Task: estimate the MGGAC result for InNaS₂ (P3m1).
Answer: CBM effective mass 0.26 m_e

Task: estimate the DFT (r2SCAN) result for As₃PS₆ (Pm).
Answer: CBM effective mass 0.30 m_e